PBEsol run on NiSi [P4/nmm] finished: frequency of the lowest Γ-point optical mode (negative values denote imaginary frequencies) = 189.6 cm-1
rVV10 run on trigonal Pt3VSe2Te6 [No. 156] finished: average DOS within approximately ±0.4 eV of the Fermi level = 0.636 states/eV per atom, spin polarisation of the electronic states near the Fermi level = 12.40 %, maximum local spin moment = 1.449 Bohr magnetons
SevenNet-0 (machine-learned potential) run on CoGe2 [Fm-3m] finished: maximum zone-centre phonon frequency ω_max of the modelled cell = 218.0 cm-1
HSE06 run on cubic AgCr4NiSe8 [No. 216] (remark: doubtful) finished: maximum local spin moment = 3.109 Bohr magnetons
r2SCAN run on rhombohedral V2CoC [No. 160] finished: magnetization M = 0.3 μB/atom
rSCAN run on tetragonal Nb2VRh [No. 123] finished: atomic volume = 16 Å3/atom
WC run on Hf2VPd2 [I4/mmm] finished: magnetization M = 0.5 μB/atom
PBEsol run on tetragonal CoMn2Ni [No. 123] (remark: not the ground state) finished: magnetization M = 0.6 μB/atom